DFT results

Cd₄SSe₂Te in #8 | GGA-PBEsol | orientationally averaged effective hole mass (harmonic average): 0.145 m0 | Hill shear modulus: 15.47 GPa | isotropic Young's modulus in the Voigt–Reuss–Hill (VRH) scheme: 42.13 GPa | highest Γ-point phonon frequency of the simulation cell: 264.7 cm^-1 | Poisson's ratio from the Hill-averaged bulk and shear moduli: 0.362 | polycrystalline longitudinal sound velocity: 3.582 km s⁻¹
TaSr₂O₄ in #139, at p = 2 GPa | r2SCAN+rVV10 | cell volume per atom: 14.2 Å^3/atom
Ti3Mo2Si3C8 in P3m1 | PET-OMAD-S (machine-learned potential) | second-order elastic constant C44: 37.67 GPa | Poisson's ratio from the Hill-averaged bulk and shear moduli: 0.344 | polycrystalline longitudinal sound velocity: 7.828 km s⁻¹ | transverse elastic wave velocity in the polycrystal: 3.815 km s⁻¹ | θ_D from the mean sound velocity: 559.4 K
Zr₆Se₃S in #38 | r2SCAN+D3(BJ) | D_calc: 6.494 g/cm^3 | mean NN distance: 2.705 angstrom | length of lattice vector a: 5.090 angstrom | lattice parameter b: 5.090 angstrom | cell parameter along the c axis: 16.11 angstrom | mean Se–neighbor distance (5 nearest neighbors): 2.744 angstrom
TiAs₂O₆Cl₂ in #147 | rVV10 | conduction-band effective mass: 2.24 m0
ZrZnO₃ in #148 | rigid-ion Morse (force field) | wavenumber of the lowest-lying optical phonon at the Brillouin zone centre (negative if imaginary): 129.5 cm^-1
AlAgSiO₄ in #82 | TASK (remark: doubtful) | orientationally averaged effective hole mass (harmonic average): 5.313 m0
Zn₃MgSeTe₃ in #25 | r2SCAN+rVV10 | ΔE_f: -0.73 eV/atom
ZnAuPd in #8 | HSE06 | bulk modulus K: 144 GPa
PtV₃N in #47 | r²SCAN | calculated energy gap: 0.00 eV
NiFeMn₂ in #25, at p = 2 GPa | SG4 (remark: without LO-TO splitting) | maximum zone-center phonon frequency (no LO-TO splitting): 341 cm^-1
Ba2Sr2ZnCd in Amm2 | LDA (VWN) | electronic DOS in a window of about ±0.4 eV centered on the Fermi energy: 0.958 states/eV per atom
SnMgF₆ in #225 | TM (remark: doubtful) | orientationally averaged effective hole mass (harmonic average): 2.783 m0
MoVSi₂ in #25 | PET-OMAD-S (machine-learned potential) | bulk modulus K: 186 GPa
GaAlMnTi in #139 | MACE-MPA-0 (machine-learned potential) | ΔE_f: -0.34 eV/atom
Tl₁₂Mn in #204 | GGA-PBEsol | wavenumber of the lowest-lying optical phonon at the Brillouin zone centre (negative if imaginary): 24.48 cm^-1
NiZrO3 in R-3 | HSE06 | calculated energy gap: 4.74 eV
CaSrO₂ in #123, at p = 4 GPa | DSH | calculated minimum direct band gap: 6.458 eV
TiNiCuAl in F-43m, +0.5% biaxial strain in the (001) plane | HSE06 | electronic DOS in a window of about ±0.2 eV centered on the Fermi energy: 0.327 states/eV per atom | average Fermi velocity: 4.316 10⁵ m/s | E(ε) − E(0): 0.355 meV/atom | mean in-plane stress σ_∥ (positive = tensile): 0.846 GPa
Al₄GaN₅ in #82, at p = 10 GPa | RS-DDH | calculated minimum direct band gap: 5.425 eV
V₂NbTa₄ in #65 | BLYP | electronic DOS in a window of about ±0.4 eV centered on the Fermi energy: 1.044 states/eV per atom
ZnAu₂GeTe₄ in #82 | PET-OMAD-S (machine-learned potential) | cell volume per atom: 29.5 Å^3/atom
HfLi₂Cl₆ in #148 | optB88-vdW | ΔE_f: -2.16 eV/atom
SnSb₂O₆ in #15 | HLE17 | calculated energy gap: 0.00 eV